DFT results

Q: What does DFT-PBEsol give for PdMn in P4/mmm, #123 (fixed NiMn cell)?
A: The mean density of states in a window of roughly ±0.2 eV centred on EF is 0.601 states/eV per atom, the degree of spin polarisation around EF is -50.77 % and the maximum spin magnetic moment on a single atom is 3.879 μB.
Experimentally, unstrained PdMn (CuAuI type, P4/mmm) has an ordered moment of 4.4 μB (for Mn, 298 K, neutron diffraction).

Task: estimate the HSEsol result for Hf4Sn2SiGeO16 in P-4m2 (-3% uniaxial strain along [100]) (remark: doubtful: the cells may differ in a second way, such as a distortion that only some of them made, so their differences needn't come from the stated change).
Answer: calculated band-gap energy 4.5 eV

Task: estimate the DFT-PBEsol result for Ca4GeN4 in P21/c, #14.
Answer: electron effective mass 0.35 m_0

Task: estimate the MACE-MPA-0 (machine-learned potential) result for HfSiC2 in P3m1, #156 (remark: doubtful: it relaxed to a cell whose proportions differ from the given one's by over 8%).
Answer: lowest optical phonon frequency at Γ (imaginary shown as negative) 162.8 cm-1